{"formula": "CaMoO4(001)/hexagonal CdSe(11-20) heterostructure", "xc": "r2SCAN+rVV10 with HSE06 band edges", "VBO (film relative to the substrate) [eV]": -2.70, "CBO (film relative to the substrate) [eV]": 0.66}
{"formula": "CaAg(010)/hexagonal CdS(10-10) interface", "xc": "r2SCAN+rVV10 with HSE06 band edges", "remark": "this method failed a lab check: a barrier's change between two metals on one substrate", "electron injection barrier [eV]": -0.26, "hole injection barrier [eV]": 2.45}
{"formula": "PbZr0.5Hf0.5O3/LaScO3 on LaScO3(001)", "xc": "a dielectric-dependent hybrid with spin–orbit coupling", "VBO (first layer relative to the second layer) [eV]": 0.853, "computed band gap of the first layer [eV]": 3.443, "computed band gap of the second layer [eV]": 6.168}
{"formula": "CdSiAs2(110)/ZnSnP2(110) heterostructure", "xc": "r2SCAN+rVV10", "remark": "not checked against measurements", "VBO (film relative to the substrate) [eV]": 0.09, "CBO (film relative to the substrate) [eV]": -0.09}
{"formula": "Ti3Cu4 on top of AlGaAs2(110)", "xc": "r2SCAN with HSE06 band edges", "remark": "this method failed its lab check", "electron injection barrier [eV]": 0.78, "hole injection barrier [eV]": 0.96}
{"formula": "TiSb2(110) on a MgV2O6(001) substrate", "xc": "r2SCAN+rVV10", "minimum interfacial distance [Å]": 1.96, "interface dipole [eV]": 0.29}
{"formula": "CdMgSe (62.5% Cd)/ZnTe (substrate: CdS0.6875Te0.3125(001))", "xc": "HSE06 with spin–orbit coupling", "CBO (second layer relative to the first layer) [eV]": 1.004, "VBO (first layer relative to the second layer) [eV]": -1.079, "computed band gap of the first layer [eV]": 2.071, "computed band gap of the second layer [eV]": 1.996}
{"formula": "MoSi2 on Si(001), with segregated S", "xc": "r2SCAN with HSE06 band edges", "remark": "this method failed its lab check", "electron injection barrier [eV]": 0.57, "hole injection barrier [eV]": 0.55}
{"formula": "Fm-3m DyH2(111) on P4/mmm TiAl(101)", "xc": "r2SCAN+rVV10", "work of separation W_sep [J/m2]": 2.02, "minimum interfacial distance [Å]": 1.97, "CPD [eV]": -1.47}
{"formula": "AgMg(110) on AlN(11−20) (wurtzite structure)", "xc": "r2SCAN+rVV10", "remark": "this method failed its lab check", "work of separation W_sep [J/m2]": 1.50, "W_adh (upper limit 2 × metal surface energy) [J/m2]": 1.50, "contact angle [°]": 68}
{"formula": "HoHg(100)/Bi2S3(100) interface", "xc": "r2SCAN+rVV10 with HSE06 band edges", "remark": "this method failed a lab check: a barrier's change between two metals on one substrate; 4f levels left out", "hole injection barrier [eV]": 1.86}
{"formula": "I4/mmm K2HgO2(001) on P4mm PbTiO3(210)", "xc": "r2SCAN+rVV10", "minimum interfacial distance [Å]": 1.95, "interface dipole [eV]": -3.55}
{"formula": "Ni(100) on a MgGeP2(001) substrate", "xc": "r2SCAN+rVV10", "minimum interfacial distance [Å]": 2.13}
{"formula": "Al2O3–Tl3Ca interface", "xc": "DFT-r2SCAN", "remark": "a learned potential made the glass", "vacuum WF of the gate electrode with the dielectric removed [eV]": 2.817, "unrelaxed work of separation [J/m2]": 1.563}
{"formula": "Zn2SnO4(001) [spinel (100)]/ZnGa2Te4(100) heterostructure", "xc": "r2SCAN+rVV10 with HSE06 band edges", "VBO (film relative to the substrate) [eV]": -0.81, "CBO (film relative to the substrate) [eV]": 0.46}
{"formula": "Cr on top of AlN(000-1)", "xc": "r2SCAN with HSE06 band edges", "remark": "this method failed its lab check", "electron injection barrier [eV]": 2.12, "hole injection barrier [eV]": 3.49}